Simulation summary

At the PET-OMAD-S (machine-learned potential) level, RbKZn2P2 [P-3m1, trigonal] shows an elastic constant C44 of 17.75 GPa, a Poisson's ratio (Hill average) of 0.208, a longitudinal speed of sound in a polycrystal of 4.640 km/s, a transverse speed of sound in a polycrystal of 2.818 km/s and an elastic Debye temperature of 318.8 K.

According to SevenNet-0 (machine-learned potential), MgAs2 [I4122, tetragonal] has an elastic constant C44 of 6.11 GPa and a Poisson's ratio (Hill average) of 0.363.

According to MACE-MPA-0 (machine-learned potential), CsNa4CuO2Se [P4/mmm] has an elastic constant C44 of 9.16 GPa and a Poisson's ratio (Hill average) of 0.300.

At the MACE-MPA-0 (machine-learned potential) level, CaFe2HfO6 [R3, rhombohedral] (remark: not the ground state) shows an elastic constant C44 of 54.58 GPa, a highest zone-centre vibration of the computed cell of 595.3 cm⁻¹, a Poisson's ratio (Hill average) of 0.314, a longitudinal speed of sound in a polycrystal of 6.042 km/s, a transverse speed of sound in a polycrystal of 3.147 km/s and an elastic Debye temperature of 458.8 K.

At the PET-OMAD-S (machine-learned potential) level, Ca2SnSe3 [P-3m1, trigonal] shows an elastic constant C44 of 42.14 GPa, a Poisson's ratio (Hill average) of 0.253, a longitudinal speed of sound in a polycrystal of 4.417 km/s, a transverse speed of sound in a polycrystal of 2.540 km/s and an elastic Debye temperature of 283.7 K.

At the PBEsol level, MgYPdCu [F-43m, cubic] shows an elastic constant C44 of 22.82 GPa, a Drude plasma energy (mean over directions) of 5.921 eV, a resistivity times mean free path, ρλ (mean over directions) of 9.721 10⁻¹⁶ Ω m², a Poisson's ratio (Hill average) of 0.377, a longitudinal speed of sound in a polycrystal of 4.284 km/s and a transverse speed of sound in a polycrystal of 1.902 km/s.

According to PET-OMat-S (machine-learned potential), In7P5As2 [R3m] has an elastic constant C44 of 25.66 GPa, a Poisson's ratio (Hill average) of 0.273, a Vickers hardness (empirical estimate) of 4.430 GPa, a longitudinal speed of sound in a polycrystal of 4.419 km/s, a transverse speed of sound in a polycrystal of 2.470 km/s and an elastic Debye temperature of 271.7 K.

According to PET-OMat-S (machine-learned potential), Ca2PtRh3 [R-3m] has an elastic constant C44 of 60.78 GPa, a Poisson's ratio (Hill average) of 0.300, a longitudinal speed of sound in a polycrystal of 4.838 km/s, a transverse speed of sound in a polycrystal of 2.585 km/s and an elastic Debye temperature of 326.5 K.